Computed values

compound & case & theory & remark & result \\
\hline
amorphous SiO2 with 1.4 free OH per nm² & ligand transfer O* + BF3 → O-BF2* + F*, which hands F to a top Si atom (originally bonded to 4 O), 1.45 nm² cell & transition-state theory on r2SCAN+rVV10 & not checked against measurements; one patch of a glass that a learned potential made; the site is in a strained three-membered ring; the surface is metastable, as it has a lower form & log10 of the reaction rate per free site (s⁻¹) from the gas at 1 Torr and 150 °C 3.4; log10 of the reaction rate per free site (s⁻¹) from the gas at 1 Torr and 250 °C 2.9; log10 of the reaction rate per free site (s⁻¹) from the gas at 1 Torr and 350 °C 2.7; log10 of the unimolecular rate constant in s⁻¹ at 150 °C, adsorbed state to transition state 8.3; log10 of the unimolecular rate constant in s⁻¹ at 250 °C, adsorbed state to transition state 9.0; log10 of the unimolecular rate constant in s⁻¹ at 350 °C, adsorbed state to transition state 9.5 \\
hydroxylated α-Al2O3(1-102), with 4.1 terminal OH and 4.1 bridging OH per nm², after adsorbing 6.6 HF per nm² & reaction HF(g) → HF(surface, split or whole), surface unit cell of 1.22 nm² & r2SCAN+rVV10 & not checked against measurements; a rebuilt layer, which a real surface needn't reach; the starting surface has a lower form & mean ΔE$_{rxn}$ from zero up to this coverage -1.98 eV; mean ΔE$_{rxn}$ from 4.9 nm⁻² up to this coverage -1.17 eV \\